Simulation summary

At the r2SCAN meta-GGA level, cubic AsBa6BiN2 (space group Fm-3m, #225) shows a density of 5.730 g/cm^3, a nearest-neighbor distance averaged over all atoms of 2.967 angstrom, a lattice parameter a of 10.96 angstrom, an average bond length from Bi to its 12 closest atoms of 3.875 angstrom and an average bond length from As to its 12 closest atoms of 3.875 angstrom. At the DFT (PBE) level, hexagonal rubidium magnesium chloride (RbMgCl3) (space group P63/mmc, #194) shows a density of 2.545 g/cm^3, a nearest-neighbor distance averaged over all atoms of 2.735 angstrom, a lattice parameter a of 7.227 angstrom, a lattice parameter c of 6.235 angstrom and an average bond length from Rb to its 12 closest atoms of 3.715 angstrom. In experiments on RbMgCl3 (6H, P63/mmc), the density is 2.77 g/cm³ (single crystal). At the DFT (PBEsol) level, HfTi2ZrO8 (space group Amm2) shows a density of 6.607 g/cm^3, a nearest-neighbor distance averaged over all atoms of 1.983 angstrom, a lattice parameter a of 3.477 angstrom, a lattice parameter b of 6.956 angstrom, a lattice parameter c of 10.26 angstrom and an average bond length from Hf to its 8 closest atoms of 2.208 angstrom. At the DFT (PBE) level, tetragonal GeHfO8SiZr (space group I-4, #82) shows a density of 6.682 g/cm^3, a nearest-neighbor distance averaged over all atoms of 1.799 angstrom, a lattice parameter a of 4.832 angstrom, a lattice parameter c of 10.61 angstrom, an average bond length from Ge to its 4 closest atoms of 1.786 angstrom and an average bond length from Si to its 4 closest atoms of 1.675 angstrom.